r2SCAN predicts that the Ti-Cu compound Ti<sub>3</sub>Cu in Pm-3n, no. 223 (on the lattice of Ti3Au) has a mean NN distance of 2.617 Å and an average distance from the Cu site to its 12 nearest neighbors of 2.843 Å.
r2SCAN gives lanthanum indium iron oxide (La<sub>2</sub>InFeO<sub>6</sub>) in R-3, no. 148 (on the lattice of La2GaFeO6) a mean NN distance of 2.036 Å and an average distance from the In site to its 6 nearest neighbors of 2.075 Å.
r2SCAN gives lithium antimonide (Li<sub>7</sub>Sb) in P-6m2, no. 187 (on the lattice of Mg7Sb) a mean NN distance of 3.079 Å and an average distance from the Li site to its 12 nearest neighbors of 3.177 Å.
HSE06 predicts that AuLiCuPSe<sub>4</sub> in I-4, no. 82 (+1.5% uniaxial strain along [001], other dimensions held) has a mean NN distance of 2.351 Å, a minimum first-shell distance around Cu of 2.437 Å and a distance from copper to the furthest atom in its first coordination sphere of 2.437 Å.
r2SCAN predicts that Al<sub>3</sub>PAsSb in C222, no. 21 (-3% uniaxial strain along [010], other dimensions held) has a mean NN distance of 2.433 Å, a minimum first-shell distance around Sb of 2.586 Å and a distance from antimony to the furthest atom in its first coordination sphere of 2.597 Å.
r2SCAN predicts that cadmium tin selenide (CdSnSe<sub>2</sub>) in P4/mmm, no. 123 (on the lattice of PbSnSe2) has a mean NN distance of 3.050 Å and an average distance from the Cd site to its 6 nearest neighbors of 3.052 Å.
PBEsol predicts that the Au-Ga compound AuGa<sub>2</sub> in C2/c, no. 15 (on the lattice of AuSn2) has a mean NN distance of 2.548 Å.
PBEsol predicts that SiIn in Cm, no. 8 (on the lattice of SiSn) has a mean NN distance of 2.617 Å and an avg. 1NN shell distance (In site) of 3.000 Å.
r2SCAN gives MoPt2-type WPt<sub>2</sub> (-2.25% uniaxial strain along [100], other dimensions held) a mean NN distance of 2.707 Å, a minimum first-shell distance around W of 2.709 Å and a distance from tungsten to the furthest atom in its first coordination sphere of 2.796 Å.
r2SCAN predicts that AlBN2 in P-4m2 (+2.25% shear strain between [100] and [001]) has a mean NN distance of 1.684 Å, a minimum first-shell distance around B of 1.629 Å and a distance from boron to the furthest atom in its first coordination sphere of 1.670 Å.
r2SCAN gives Ag<sub>2</sub>ZnGeTe<sub>4</sub> in I-4, no. 82 (+3.6% shear strain between [100] and [001]) a mean NN distance of 2.664 Å, a minimum first-shell distance around Zn of 2.634 Å and a distance from zinc to the furthest atom in its first coordination sphere of 2.659 Å.
r2SCAN gives ordered In<sub>0.2</sub>Ga<sub>0.8</sub>As<sub>0.4</sub>P<sub>0.6</sub> in R3m, no. 160 (on the lattice of InAl4As2P3) a mean NN distance of 2.409 Å and an average distance from the Ga site to its 4 nearest neighbors of 2.427 Å.